| formula | symmetry | case | method | atomic volume [Å³/atom] |
|---|---|---|---|---|
| TaNi6Sn | P4/mmm | - | MACE-MPA-0 (machine-learned potential) | 12.6 |
| MgCuP | P4/nmm | - | rMS-RPBEl | 15.1 |
| Zn2SnTe2Se2 | P2 | at p = 6 GPa | DFT (r2SCAN) | 25.7 |
| KTlPb2Br6 | R3 | - | DFT (r2SCAN) | 38.6 |
| Mg2Sc2Cu | I4/mmm | - | DFT (r2SCAN) | 20.7 |
| La4S2TeSeH4 | C2/m | +1.5% biaxial strain parallel to (010) | DFT (r2SCAN) | 20.2 |
| Sr2YLaIr | P4/mmm | - | DFT (PBEsol) | 37.2 |
| Sn3Ge3Se3STe2 | Cm | - | SOGGA | 24.6 |
| CsYHgBr6 | P312 | - | DFT (PBEsol) | 40.0 |
| AuAsTe | Cm | - | rVV10 | 26.1 |
| AlGa3AsSb3 | Pmm2 | - | PET-MAD-S 1.6 (machine-learned potential) | 27.3 |
| Al4P2AsSb | Amm2 | -0.75% biaxial strain parallel to (001) | PET-OMat-S+D3(BJ) (machine-learned potential) | 22.7 |